Simulation summary

- TiCo<sub>6</sub>Al<sub>5</sub>(010) surface (Cmmm), 18.1 Å film: HSE E<sub>vac</sub> − E<sub>F</sub> 4.91 eV